DFT results

DFT-r2SCAN run on Ho5S7 (space group C2/m) finished: median phonon energy weighted by contribution to the resistivity at 77 K = 12 meV
DFT-r2SCAN run on orthorhombic CoGaAl (space group #62) finished: median phonon energy weighted by contribution to the resistivity at 77 K = 19 meV
DFT-r2SCAN run on rhombohedral YPdAl4Ge2 (space group #166) finished: median phonon energy weighted by contribution to the resistivity at 77 K = 17 meV
DFT-r2SCAN run on G-phase Zr6Ni16Si7 finished: median phonon energy weighted by contribution to the resistivity at 77 K = 21 meV
PBEsol + SOC run on rhombohedral GeSbTe3 (space group #160) finished: median phonon energy weighted by contribution to the resistivity at 77 K = 7.7 meV
DFT-r2SCAN run on L12 ZrRh3 finished: median phonon energy weighted by contribution to the resistivity at 77 K = 18 meV
DFT-r2SCAN run on orthorhombic HfAu3 (space group #59) finished: median phonon energy weighted by contribution to the resistivity at 77 K = 8.5 meV
DFT-r2SCAN run on NdSb2 (space group Cmce) finished: median phonon energy weighted by contribution to the resistivity at 77 K = 10 meV
DFT-r2SCAN run on monoclinic Y5S7 (space group #12) finished: median phonon energy weighted by contribution to the resistivity at 77 K = 16 meV
PBEsol + SOC run on In2Te (space group P-3m1) finished: median phonon energy weighted by contribution to the resistivity at 77 K = 6.6 meV
DFT-r2SCAN run on tetragonal Y5SiS4 (space group #87) finished: median phonon energy weighted by contribution to the resistivity at 77 K = 16 meV
PBEsol + SOC run on rhombohedral Y2VIr3 (space group #166) finished: median phonon energy weighted by contribution to the resistivity at 77 K = 15 meV